Crystal; Space group; System; Method; Remark; Surface energy [J/m2]
In2LiRu(331) surface; Fm-3m, #225; -; r2SCAN+rVV10; -; 1.23
SrP2; P21/c; (21-1) surface; r2SCAN+rVV10; -; 0.79
AlHf4P(001) surface; P4/mcc, #124; -; r2SCAN meta-GGA; -; 2.07
α-KNO3(100) surface; Pnma, #62; -; r2SCAN meta-GGA; -; 0.16
Ca2ScPt7As3; I-4m2; (105) surface; r2SCAN meta-GGA; -; 1.26
NaO6SbSrZr(211) surface; F-43m, #216; -; r2SCAN meta-GGA; -; 1.55
Y3MoO6; R-3; (11-20) surface; r2SCAN+U; -; 1.52
GeO12S3Zn(11-20) surface; R3c, #161; -; r2SCAN meta-GGA; -; 0.60
La2MgNi9(10-11) surface; R3m, #160; -; r2SCAN meta-GGA; -; 1.57
Al2LaPd2(111) surface; P4/nmm, #129; -; r2SCAN meta-GGA; -; 1.30
O9P3Sc(021) surface; Cc, #9; -; r2SCAN meta-GGA; perhaps lowered by a distortion; 1.02
Te8Y5(100) surface; C2/m, #12; -; r2SCAN+rVV10; -; 0.55
Pd3Rh3Zr2(001) surface; Pmmm, #47; -; r2SCAN meta-GGA; -; 2.07
Ga3Mg3Zn(010) surface; C2/m, #12; -; DFT (PBEsol); -; 0.88
PdSc4Zn3(110) surface; P4/mmm, #123; -; r2SCAN meta-GGA; -; 1.41
CdI4Li2(211) surface; I-42m, #121; -; r2SCAN+rVV10; -; 0.23
Mg3O4Zn(010) surface; Pmn21, #31; -; r2SCAN meta-GGA; -; 1.32
CoSc2(312) surface; I4/mcm, #140; -; r2SCAN meta-GGA; -; 1.26
Nb2Ni3Se8; Pbam; (010) surface, no spin; r2SCAN meta-GGA; -; 0.26
NaNd(CO3)2; Pmc21; (010) surface; r2SCAN+rVV10; -; 1.00
ZnRh2O4; Fd-3m; (111) surface; r2SCAN+rVV10; -; 2.00
Ga2Se2Te(010) surface; Cc, #9; -; r2SCAN+rVV10; -; 0.47
BeO7Si2Sr2(201) surface; P-421m, #113; -; r2SCAN meta-GGA; -; 0.99
chalcopyrite AgAlS2(110) surface; -; -; r2SCAN meta-GGA; -; 0.57